Computed values

formula; symmetry; system; theory; remark; result
orthorhombic Mg2VO3; Immm; -; r2SCAN+U; -; "rms displacement along one axis at 298 K (Mg) 0.064 Å; rms displacement along one axis at 298 K (V) 0.055 Å; rms displacement along one axis at 298 K (O) 0.064 Å"
monoclinic SnSe5; C2/m; mobile holes (h⁺); r2SCAN with spin–orbit coupling; The undoped crystal's own electrons and holes change the coefficient by 10 μV/K or more up to 10¹⁸ per cm³ at 600 K and up to 10¹⁹ at 900 K, and the second set's often at heavier doping and lower temperature too. Those values, of which some even have their sign reversed, hang on the gap, and on giving electrons and holes the same relaxation time. r2SCAN usually makes a gap too narrow. HSE06 gives these bands a gap of 0.76 eV; "Seebeck coefficient at 900 K (doping 1e+18 per cm³) -124 μV/K; Seebeck coefficient at 900 K (doping 1e+19 per cm³) 158 μV/K; Seebeck coefficient at 900 K (doping 1e+20 per cm³) 324 μV/K; Seebeck coefficient at 900 K (doping 1e+21 per cm³) 159 μV/K"
monoclinic RhSbP; P21/c; mobile holes (h⁺); HSE06 with spin–orbit coupling; -; "Seebeck coefficient at 300 K (doping 1e+18 per cm³) 464 μV/K; Seebeck coefficient at 300 K (doping 1e+19 per cm³) 276 μV/K; Seebeck coefficient at 300 K (doping 1e+20 per cm³) 135 μV/K; Seebeck coefficient at 300 K (doping 1e+21 per cm³) 53 μV/K"
rhombohedral Zn2P2Se6; R-3; n-type carriers; r2SCAN with spin–orbit coupling; -; "highest power factor over relaxation time (with a coefficient of at least 100 microvolt per K, 300 K) 2.5 ×10¹⁰ W/(m K² s); highest power factor over relaxation time (with a coefficient of at least 100 microvolt per K, 600 K) 30 ×10¹⁰ W/(m K² s)"